[PET-OMAD-S+D3(BJ) (machine-learned potential)] Cd₄SSe₂Te (space group P4̄m2): formation energy per atom = -0.46 eV/atom
[vdW-DF2] ordered TiIn₀.₅Ga₀.₅ (space group P4/mmm): formation energy per atom = -0.13 eV/atom
[MACE-MPA-0 (machine-learned potential)] Pb₃S₂Te (space group P3̄m1), P-3m1 order with 17% unlike pairs: formation energy per atom = -0.49 eV/atom
[SevenNet-l3i5 (machine-learned potential)] NbNi₂TiZn₂ (space group P3̄m1): formation energy per atom = -0.29 eV/atom
[GGA-PBEsol] Zr3Ir2RhIn3 (space group P-62m): formation energy per atom = -0.67 eV/atom
[r²SCAN] CaIn₈Y₃ (space group R3m): formation energy per atom = -0.47 eV/atom
[DFT-LDA] HfMn₃Zr₂ (space group P3̄m1), spins ferromagnetic (remark: doubtful: it includes the strain energy of another functional's geometry): formation energy per atom = 0.21 eV/atom
[MACE-MPA-0 (machine-learned potential)] AsCa₂N₃ (space group Cmc2₁): formation energy per atom = -0.66 eV/atom